Simulation summary

Q: What does r2SCAN meta-GGA give for the (010) surface plane of Sr₂HfBiO₆ (strontium hafnium bismuth oxide) (P2₁/c) (8.9 Å thick) (remark: doubtful: a missing or small moment may come from starting with too little spin, or none)?
A: The work function φ is 5.45 eV.